Calculated properties

[r2SCAN+rVV10] pristine β-Ga₂O₃(010), N atom (in C2H6N; bonded to 2 C, and to 2 Ga of the surface) of the adsorbed product of the step Hf(NMe2)4 → Hf(NMe2)3* + NMe2*, adsorbate coverage of 0.73 per nm² (remark: the surface is metastable, as it has a lower form; the product may have lower forms): N-C bond distance = 1.48 Å, shortest adsorbate–surface N–Ga distance = 1.99 Å, length of the longest bond from nitrogen to surface gallium = 2.02 Å, height relative to the topmost heavy atom of the surface before adsorption = 1.3 Å
[r2SCAN+rVV10] α-cristobalite SiO2(101) with 2.4 OSiMe3 and 2.4 OH per nm², N atom (in a molecule with no bond to the surface; bonded to 2 C and W; one of 2 alike) of intact adsorbed W(NtBu)2(NMe2)2, coverage 0.61 per nm² (remark: one of several forms of this termination): N-C bond distance = 1.45 Å, N-W bond distance = 1.97 Å, height relative to the topmost heavy atom of the surface before adsorption = 0.3 Å
[r2SCAN+rVV10] hydroxylated m-ZrO₂(1̄11) at a bridging OH coverage of 4.5 nm⁻², N atom (in C6H18N3Ti; bonded to 2 C and Ti, and to Zr of the surface; one of 2 alike) of the adsorbed product of the step O-H* + Ti(NMe2)4 → O-Ti(NMe2)3* + HNMe2, adsorbate coverage of 0.75 per nm² (remark: the product may have lower forms): N-C bond distance = 1.46 Å, N-Ti bond distance = 2.06 Å, N(adsorbate)-Zr(surface) bond distance = 2.40 Å, height relative to the topmost heavy atom of the surface before adsorption = 0.9 Å